Calculated properties

At the r2SCAN meta-GGA level, FeBeSi (space group Fdd2) shows a field gradient Vzz (Si) of -3.07 ×10²¹ V/m² and a field gradient's asymmetry (Si) of 0.27. According to r2SCAN meta-GGA, K2Na2CeO4 (space group C2/m) has a field gradient Vzz (K) of 3.96 ×10²¹ V/m², a field gradient's asymmetry (K) of 0.62, a quadrupole coupling size (K) of 5.78 MHz, a highest NQR line (K) of 3.07 MHz, a field gradient Vzz (Na) of -1.66 ×10²¹ V/m² and a field gradient's asymmetry (Na) of 0.96.